Calculated properties

α-quartz SiO2(0001) slab at a geminal hydroxyl coverage of 9.7 OH/nm², etch step (*O)2SiCl2 + HCl(g) + H2O(g) → (*O)SiCl3 + *OH + H2O(g) (HCl breaking the Si-O back bond, with H2O as the proton's relay), cell area 1.44 nm² by HSE06-D3(BJ)//r²SCAN+rVV10 with a ωB97M-V cluster correction (remark: not checked against measurements; a proton is already shared or passed in the adsorbed state) => ΔE_ads of the co-adsorbed reactant pair (negative if favorable) -0.83 eV
β-Si3N4(0001) with 6.0 OH and 6.0 NH per nm², etch step (*N)2(*NH)SiF + HF(g) + NH3(g) → (*N)2SiF2···*NH2 + NH3(g) (HF adding across the Si-N back bond (to *NH), with NH3 as the proton's relay), 1.50 nm² cell by RPBE//r²SCAN+rVV10 (remark: not checked against measurements; a proton is already shared or passed in the adsorbed state; the surface is metastable, as it has a lower form) => pre-reaction coadsorption energy of both molecules, negative when bound -0.67 eV